First-principles data

cyclo[CCHCHCHCH]_ads → cyclo[CCCHCHCH]_ads + H_ads at the Si/Ti-terminated Ti5Si3(0001) surface by r2SCAN+rVV10//rev-vdW-DF2 (remark: not checked against measurements; run without spin, with rev-vdW-DF2's change with spin added; the program warned about an electronic state) => surface reaction energy ΔE, each adsorbate in its own cell -1.73 eV
adsorbate-free GaP(110), reaction Sb(CH3)3(g) → Sb(CH3)2* + CH3* (dissociative adsorption; Sb(CH3)2 goes to the P atom and CH3 to the Ga atom) at two bonded surface atoms (bare Ga and bare P), 1.25 nm² supercell by transition-state theory on rev-vdW-DF2//r2SCAN+rVV10 (remark: r2SCAN+rVV10 missed its lab check on barriers; a higher saddle may lie on the way) => base-10 logarithm of the forward reaction rate (s⁻¹ per vacant site) for the gaseous reactant at 1 Torr and 400 °C -3.7, base-10 logarithm of the forward reaction rate (s⁻¹ per vacant site) for the gaseous reactant at 1 Torr and 550 °C -2.8, base-10 logarithm of the forward reaction rate (s⁻¹ per vacant site) for the gaseous reactant at 1 Torr and 700 °C -2.1, log10(k/s⁻¹) from the adsorbed state at 400 °C 0.2, log10(k/s⁻¹) from the adsorbed state at 550 °C 2.4, log10(k/s⁻¹) from the adsorbed state at 700 °C 3.9
zinc-blende GaAs, tantalum incorporated on the gallium sublattice, charge +1, spin 1/2, about D2d symmetry, nucleus: Ga with 4 As at 2.44 to 2.48 Å, 4.05 Å from the atom with the most spin, mean of 8 alike by DD-PBE0 on HSE06 geometries => ∫(ρ↑ − ρ↓) dV over the atom's Voronoi cell 0.017 electrons
amorphous mixed oxide of indium, gallium and zinc in the atomic proportions 1:2:1, H atom (neighbours Zn at 1.80 Å (which has 4 O), In at 1.97 Å (5 O), In at 2.34 Å (5 O); nearest O at 2.27 and 2.35 Å) at an O vacancy holding one H (charge 0; as H on metal; the missing O was bonded to 1 In, 2 Ga and 1 Zn; nearest metals Ga at 1.8 Å, In at 1.9 Å, Zn at 2.6 Å, Ga at 2.6 Å and In at 3.6 Å) by LAK on r2SCAN geometries (remark: not checked against measurements; a learned potential made the glass; this form is never the stable one in HSE06) => one-third of the trace of the ¹H hyperfine tensor 102 MHz, smallest-magnitude principal value of the ¹H hyperfine tensor 99.0 MHz, intermediate-magnitude principal value of the ¹H hyperfine tensor 99.0 MHz, largest-magnitude eigenvalue of the ¹H hyperfine matrix 107 MHz
a free-standing (111) film of 6 cation layers cut from cubic (fluorite, Fm-3m) CeO2, 1×2 cell, bare, doped with 2 La for Ce and 1 O vacancy per 102 Å² cell, dopants in the second cation layer by PBEsol on r2SCAN+rVV10 geometries (remark: not checked against measurements) => solution energy (taking up hexagonal La2O3 and giving off fluorite CeO2) 0.000 eV per La, ΔE_vac(doped) − ΔE_vac(undoped) with ΔE_vac taken as dopant-side face minus far face -0.39 eV
Zn_6 on F-terminated TiN(111), F filling every site of the next N layer, energetically best arrangement flat on the substrate by r2SCAN+rVV10 (remark: an idealized termination) => smallest Zn-Zn separation within the cluster 2.58 Å, closest contact with a surface F atom 3.11 Å, net Bader charge of the cluster 0.18 e, net spin magnetisation of the cluster by Hirshfeld partitioning 0.0 Bohr magnetons, binding energy of the cluster to the surface, relative to the free cluster in the same frozen geometry (positive if bound) 0.88 eV
zinc-blende GeSi, gold at an interstitial site, modeled as ordered, q = +1 defects at 1E20/cm³, no phonon scattering by electrons or holes by HSE06 (partly with r2SCAN force constants) + T-matrix and Boltzmann transport (remark: the same calculation in r2SCAN missed its lab check on dopants that give free carriers; may not be converged in the phonon mesh; the real, disordered material conducts heat much less well; rough, as an atom is too loosely held to be harmonic) => κL (300 K, massless defect, IFC perturbation only) 57.2 W/mK
non-crystalline ZrO2, reaction Zr-O + H2S → Zr-SH + H-O of one molecule with one Zr-O bond, at a single Zr–O bond (length 1.96 Å) picked for a low-lying product, the Zr attacked having 6 O bonded and the O leaving having 2 Zr, angled 146° to the bond, TS by r2SCAN+rVV10 (remark: a learned potential made the glass; other bonds change too) => ν_imag (rest of the glass frozen) 386 cm-1, separation between the Zr under attack and the departing O 2.26 Å, internuclear distance r between the attacked zirconium and the sulfur of the attacking molecule 2.77 Å, separation of the migrating hydrogen from the molecule-derived sulfur 1.45 Å, leaving O–transferred H separation 1.40 Å
gaseous WI5, name: tungsten pentaiodide by binary-encounter-Bethe (BEB) theory on G0W0 levels//ωB97X-D3(BJ) (remark: not checked against measurements) => peak electron-impact TICS 34.6 Å², electron energy at the ionization cross section maximum 52 eV
polar orthorhombic HfO2 (Pca21), silicon incorporated on the hafnium sublattice adjacent to the oxygen self-interstitial, charge -1, spin 1/2, about C1 symmetry, nucleus: O with 1 Si at 1.76 Å, 1 O at 1.98 Å and 2 Hf at 2.13 to 2.26 Å, part of the defect and with the most spin by r2SCAN on HSE06 geometries (remark: this charge is never the stable one; the electron may be partly the host's own; the sign means little, as η is near 1) => oxygen-17 quadrupole coupling constant (QCC) -5.28 MHz
amorphous mixed oxide of indium, gallium and zinc in the atomic proportions 2:3:1, O atom (bonded to 2 In and 2 Ga at 1.84 to 2.29 Å), pristine, quenched model 6 by HSE06 on r2SCAN geometries (remark: such values missed their lab check; a learned potential made the glass) => C_Q(¹⁷O) 3.95 MHz
F at an O vacancy near the interface of amorphous Al2O3 with SnO(001), 1.1 Å deep in a-Al2O3, measured from interface 1 by TASK (remark: one site in one model; shallow levels aren't counted; includes a wider rearrangement of the stack) => stable charge state q at EF = EV (SnO) 1 e, q(EF = E_CBM), SnO -1 e
perovskite BaTiO3 supercell of 8 formula units with 1 Ti replaced by Ca and 1 O removed, most favorable arrangement found, cell and ions relaxed, space group Pm, pseudo-cubic axes with a ≤ b ≤ c, monodomain fixed-strain response at 0 K by LDA (remark: the same calculation in r2SCAN+rVV10 missed its lab check; functionals give different space groups; the cell is polar, so this may be a frozen ferroelectric's response) => relative permittivity εr in the a direction from the D–E chord between ±1 MV/cm 107, electric-field-induced polarisation in the a direction at 1 MV/cm 9.38 μC/cm²
Zn/AlN(10-10) (single adatom, bare surface) by transition-state theory on r2SCAN+rVV10 (remark: this method missed its lab check on barriers) => single-path hopping rate in the most favourable direction at 25 °C 100000 s⁻¹, single-path hopping rate in the most favourable direction at 100 °C 3.7e+06 s⁻¹, single-path hopping rate in the most favourable direction at 250 °C 2.2e+08 s⁻¹, single-path hopping rate in the most favourable direction at 400 °C 2.1e+09 s⁻¹
B interstitial at the Σ5 (310)[001] symmetric tilt GB in fcc Cu, 1 B/(0.20 nm² GB), tension ⊥ GB, T = 0 K, fixed lateral cell, 40-site bicrystal, min. width 3.6 Å, GB–GB distance 12 Å, ε vs. clean bicrystal length, tension > 0 by r²SCAN => normal traction at 0% strain -2.6 GPa, normal traction at 3% strain 3.1 GPa, normal traction at 6% strain 8.0 GPa, normal traction at 9% strain 11.5 GPa, normal traction at 12% strain 14.6 GPa, normal traction at 15% strain 17.1 GPa
H_i near the Al2O3/GaAs(001) interface with As termination, GaAs side, 1.0 Å from interface 2, where Al2O3 meets the lower As-terminated (001) surface of GaAs, binds to 1 As in charge state +1 and to 1 As in charge state -1 by TASK (remark: one site in one model; a metastable level in HSE06; the same calculation in HSE06 missed its lab check) => Et − Ev (+1/0), GaAs 0.83 eV, Et − Ev (0/-1), GaAs 0.37 eV
a-Ga-Zn-O (cation ratio Ga:Zn = 5:1), O atom (bonded to 3 Ga at 1.89 to 1.91 Å), pristine, quenched model 4 by r²SCAN (remark: such values missed their lab check; a learned potential made the glass) => C_Q(¹⁷O) 6.07 MHz, ηQ 0.35
quartz (SiO2) (P3221), zirconium incorporated on the silicon sublattice adjacent to a silicon vacancy defect, net spin moment: 1 μB for charge -1, 0 μB for charge -2 by DD-r2SCAN (remark: the same atoms are lower as another defect; it has rearranged away from the named sites; such barriers missed their lab check, and real ones can be far lower) => classical barrier for electron capture at charge state -1 (configuration-coordinate diagram) 1.00 eV, Marcus barrier height for electron trapping at the defect with charge -1 0.97 eV
Ge(110), with one F on each top Ge atom, etch step (*Ge)GeF3 + HF(g) → *GeH + GeF4(g) (HF breaking the last Ge-Ge back bond; once the site has reacted with 2 F2), 1.36 nm² cell by r2SCAN+rVV10 (remark: may include the relief of strain in an etched pit; other bonds change too) => post-reaction outward dipole of the simulation cell minus that of the pre-reaction surface (any gas-phase product excluded) 0.13 e Å
amorphous mixed oxide of indium, gallium and zinc in the atomic proportions 1:3:6, Zn atom (bonded to 4 O at 1.90 to 2.12 Å), pristine, quenched model 7 by HSE06 on r2SCAN geometries (remark: such values missed their lab check; a learned potential made the glass; the sign means little, as η is near 1) => QCC C_Q for Zn-67 -24.4 MHz
solid Os(C5Me5)H5, crystalline molecular solid of P21212 symmetry, 4 formula units per primitive unit cell by rev-vdW-DF2 (remark: this method missed its lab check on differences between like compounds) => zero-point energy contribution to the sublimation enthalpy -3.5 kJ/mol
orthorhombic Sb2S3, potassium incorporated on the antimony sublattice, 4c site, 6 S neighbors, mean distance 2.84 Å, chemical potentials giving the lowest formation energy: Δμ(K) = -2.85 eV, Δμ(Sb) = -0.8 eV (elemental references) by r2SCAN+rVV10 with HSE06 band edges (remark: not checked against measurements) => charge-state 0 formation energy (EF at the VB maximum) 1.12 eV, charge-state -2 formation energy (EF at the VB maximum) 2.13 eV, formation energy ΔEf with the Fermi level at the center of the bandgap 0.30 eV
extra W atom in FSG dielectric (SiOF) (7% F), EF − E_VBM = Eg/2 by r²SCAN (remark: not checked against measurements; the glass is a bond-switching model; no lower charge was tried) => preferred charge state 0.00 e
initially bare α-Al2O3(0001), after adsorbing 7.3 HBr per nm², removal of one surface atom as H2O(g), 1.37 nm² cell by RPBE//r2SCAN+rVV10 (remark: not checked against measurements; a rebuilt layer, which a real surface needn't reach; an upper bound) => energy of removal at the most favourable site found, using surface ligands where any are needed 1.50 eV
InGaZnO4 (P2/m), lithium incorporated on the zinc sublattice adjacent to tin incorporated on the gallium sublattice, cation-ordered structure, total magnetic moment 1 μB for q = +1 and 0 μB for q = 0 by DD-r2SCAN (remark: such values missed their lab check) => effective phonon energy ħΩ in charge state +1, along the +1/0 configuration coordinate 29 meV, E(q = 0, Req of q = +1) − E(q = 0, Req of q = 0) 1.36 eV, Huang–Rhys factor in charge state 0, starting from the geometry of charge state +1 37, effective phonon energy ħΩ in charge state 0, along the +1/0 configuration coordinate 33 meV, emission FWHM at 0 K for electron capture in charge state +1 0.54 eV
conversion of Al(N(CH3)2)F(ad) to AlF(ad) + N(CH3)2(ad) on the mixed Al/Ru termination of RuAl(110) by rev-vdW-DF2 (remark: this method puts whole depositions too far uphill) => surface reaction energy ΔE, each adsorbate in its own cell 0.25 eV
gaseous WEtF5, name: ethylpentafluorotungsten by G0W0@ωB97X-D3(BJ)//ωB97X-D3(BJ) (remark: not checked against measurements) => ionization energy of occupied level 1, counted from the highest, degenerate levels grouped 11.3 eV, ionization energy of occupied level 2, counted from the highest, degenerate levels grouped 13.4 eV, ionization energy of occupied level 3, counted from the highest, degenerate levels grouped 14.0 eV, ionization energy of occupied level 4, counted from the highest, degenerate levels grouped 14.6 eV, ionization energy of occupied level 5, counted from the highest, degenerate levels grouped 14.7 eV, ionization energy of occupied level 6, counted from the highest, degenerate levels grouped 15.0 eV
interstitial B at the Al3Sc(111)/N-terminated TiN(111) coincidence interface, area per solute 0.87 nm², supercell with 1:4 surface cells, rotation angle 0°, in-plane strains in TiN of -3.4% and -3.4% by RPBE (remark: not checked against measurements; an idealized interface, with no sites tried inside the TiN) => segregation energy at the most stable site, relative to an interstitial site in bulk Al3Sc (negative = favourable) -0.04 eV
one Si atom replacing C in the vicinity of the SiO2/4H-SiC(11-20) interface, site coordinated to 4 Si in the 4H-SiC layer, at a distance of 0.5 Å from interface 1 by HSE (remark: one site in one model; includes a wider rearrangement of the stack; involves a charge that breaks a bond of the interface's own; this method missed its lab check) => E(0/-2) − EV in terms of the 4H-SiC valence band edge 2.93 eV, 0/-2 charge-transition level with respect to the 4H-SiC CBM, positive below it 0.20 eV, (0/-2) charge transition level above the a-SiO2 VBM 5.34 eV, trap level (0/-2) below EC of a-SiO2 2.13 eV
SiO2 on Si(001) (model 3), Si dangling bond (backed by three Si, a centre of the Pb family) near the interface, 0.9 Å into the Si from interface 1, total charge 0, reaction: Si-H + H2O → Si-OH + H2 by HSE06 + transition-state theory with a kT/h prefactor (remark: one path at one site in one model; not checked against measurements) => log10 of the reverse-reaction rate per second with zero-point vibrational energy correction, 125 °C -9.1, log10 of the reverse-reaction rate per second with zero-point vibrational energy correction, 400 °C 0.1
N(CH3)2* → CH3NCH2* + H*, Al/Cu-terminated θ-CuAl2(101) by harmonic transition-state theory on r2SCAN+rVV10//rev-vdW-DF2 (remark: the same calculation in rev-vdW-DF2 missed its lab check on barriers) => decadic logarithm of the forward rate coefficient in s⁻¹ at 200 °C -2.5, decadic logarithm of the forward rate coefficient in s⁻¹ at 300 °C 0.3, decadic logarithm of the forward rate coefficient in s⁻¹ at 400 °C 2.3, log10 of the backward rate constant in site⁻¹ s⁻¹ at 300 °C and unit coverages 3.6
otherwise H-covered Si(110), band of the Si-N stretch of NH2 bonded to Si (one mode per cell) at the reacting site after the step NH3(g) → NH2* + H* (at two bonded surface atoms (bare Si and bare Si)), 1.3 nm² cell by rev-vdW-DF2 (remark: not checked against measurements; the product may have lower forms) => IIR per cell (E ⊥ surface) 7.3 km/mol